First-principles data

Task: estimate the HSE06 result for Sr6TiMnSn2O14 in Amm2 (remark: doubtful: it includes the strain energy of another functional's geometry).
Answer: formation energy -2.6 eV/atom

Task: estimate the MACE-MPA-0 (machine-learned potential) result for V6CrGa in Pm-3.
Answer: formation energy -0.1 eV/atom

Q: What does PET-OMat-S (machine-learned potential) give for Ru4Ni3 in C2/m?
A: The formation energy is 0.1 eV/atom.

Q: What does PET-OMAD-S (machine-learned potential) give for Y4Ga3Au in Cm?
A: The formation energy is -0.7 eV/atom.

Task: estimate the PBEsol result for Ga4Al5InP4Sb6 in Cm.
Answer: formation energy -0.2 eV/atom

Q: What does BEEF-vdW give for Ti2NbSi6 in C222 (remark: doubtful: it includes the strain energy of another functional's geometry)?
A: The formation energy is -0.5 eV/atom.

Q: What does LDA give for BaSrLaTaO6 in Cm (remark: doubtful: it includes the strain energy of another functional's geometry)?
A: The formation energy is -3.4 eV/atom.

Task: estimate the PET-MAD-S 1.6 (machine-learned potential) result for Hf6VAs2 in P-62m.
Answer: formation energy -0.6 eV/atom

Task: estimate the r2SCAN+rVV10 result for V2TiMoO8 in Cmm2.
Answer: formation energy -2.7 eV/atom

Q: What does rSCAN give for Y2Pd12BiSb in I4/mmm (remark: doubtful: it includes the strain energy of another functional's geometry)?
A: The formation energy is -0.6 eV/atom.

Q: What does r²SCAN give for MgRuGa in I4mm?
A: The formation energy is -0.3 eV/atom.

Task: estimate the r2SCAN+D3(BJ)-ATM result for an ultrathin sheet of ZrS2Br2 in C2/m (1 layer) (remark: doubtful: it includes the strain energy of another functional's geometry).
Answer: formation energy -1.5 eV/atom

Task: estimate the PET-OMAD-S (machine-learned potential) result for an ultrathin sheet of TaSn2S6 in C2/m (1 layer) (remark: doubtful: it includes the strain energy of another functional's geometry).
Answer: formation energy -0.6 eV/atom

Q: What does LDA give for Zr2SeS in Pc (remark: doubtful: it includes the strain energy of another functional's geometry)?
A: The formation energy is -1.7 eV/atom.

Q: What does HSE06 give for Hf3Zr3CoSb2 in P-62m?
A: The formation energy is -0.6 eV/atom.

Q: What does PBEsol give for CsRbTlBi in Imm2?
A: The formation energy is -0.3 eV/atom.

Task: estimate the r²SCAN result for Ta3NbZn4 in I4mm.
Answer: formation energy 0.2 eV/atom

Task: estimate the r²SCAN result for ScBi2Se3SCl in Cm (remark: doubtful: it includes the strain energy of another functional's geometry).
Answer: formation energy -1.0 eV/atom

Task: estimate the PBEsol result for Cu8Zn4Al7Ga in Fmm2.
Answer: formation energy -0.1 eV/atom

Task: estimate the HSE06 result for ScCrAs2 in R-3m (remark: doubtful: it includes the strain energy of another functional's geometry).
Answer: formation energy -0.9 eV/atom

Task: estimate the PBEsol result for In2AlN2As in Imm2.
Answer: formation energy -0.3 eV/atom

Task: estimate the SevenNet-0 (machine-learned potential) result for BaSr5S2Te2Se2 in Pm.
Answer: formation energy -2.0 eV/atom

Task: estimate the LDA result for Ta2C in P-31m (remark: doubtful: it includes the strain energy of another functional's geometry).
Answer: formation energy -0.6 eV/atom
Experiment gives Ta2C (P-3m1) a formation enthalpy of -203 kJ/mol (298 K).

Task: estimate the r²SCAN result for FeOs2RuAl8 in Pm.
Answer: formation energy -0.5 eV/atom

Task: estimate the HSE06 result for La4YIn5 in P4/mmm (remark: doubtful: it includes the strain energy of another functional's geometry).
Answer: formation energy -0.6 eV/atom

Q: What does r²SCAN give for SrCaSO in I4_1md?
A: The formation energy is -2.6 eV/atom.

Q: What does r2SCAN+rVV10 give for Ti2MnF9 in P-3m1 (remark: doubtful: it includes the strain energy of another functional's geometry)?
A: The formation energy is -3.5 eV/atom.

Q: What does PET-OMat-S (machine-learned potential) give for ScPtCu in I4mm?
A: The formation energy is -0.7 eV/atom.

Task: estimate the optPBE-vdW result for Co2ZnSn4 in R-3m (remark: doubtful: it includes the strain energy of another functional's geometry).
Answer: formation energy 0.0 eV/atom

Task: estimate the HSE06 result for Ti3Rh4Au in R-3m (remark: doubtful: it includes the strain energy of another functional's geometry).
Answer: formation energy -0.9 eV/atom

Task: estimate the MACE-MPA-0 (machine-learned potential) result for Fe2Co3 in R-3m (remark: not the ground state).
Answer: formation energy 0.1 eV/atom

Q: What does rVV10 give for Bi2Te2Se in Cm?
A: The formation energy is -0.2 eV/atom.
As measured, Bi2Te2Se (R-3m) has a formation enthalpy of -112 kJ/mol.